Calculated properties

ordered Ni<sub>3</sub>Ge<sub>0.5</sub>Si<sub>0.5</sub> (P4/mmm, no. 123) by r2SCAN => Im ε<sub>inter</sub> at ħω = 3 eV 8.0, Im ε<sub>inter</sub> at ħω = 5 eV 7.5